{"formula": "BN", "case": "B primary knock-on atom (PKA), hexagonal BN structure, atom with 3 N neighbours, 192 atoms at 0 K, lattice from r2SCAN+rVV10, recoil direction [0.37 -1 0.63 0.62] (58° from a bond), passing 0.6 Å from the N atom 4.1 Å along the path, one run with a 39.1 eV recoil", "xc": "r2SCAN molecular dynamics", "kinetic energy of the primary knock-on atom at 2.13 fs [eV]": 35.45, "kinetic energy of the primary knock-on atom at 2.99 fs [eV]": 33.30, "kinetic energy of the primary knock-on atom at 4.8 fs [eV]": 29.54, "kinetic energy of the primary knock-on atom at 6.71 fs [eV]": 26.12, "kinetic energy of the primary knock-on atom at 10.36 fs [eV]": 21.45, "kinetic energy of the primary knock-on atom at 14.99 fs [eV]": 12.74}